First-principles data

* chlorinated rutile TiO2(110), with 2.6 terminal Cl and 2.6 bridging Cl per nm², Ru atom (bonded to 4 O) of intact adsorbed RuO4, coverage 0.87 × 10¹⁴ cm⁻²: r2SCAN on r2SCAN+rVV10 geometries ground-state Bader charge of Ru 2.20 e